Calculated properties

Co2AuCu3Sn6 [P312], (11-20) surface, 10.6 Å film by DFT (PBEsol) => surface energy σ 1.11 J/m^2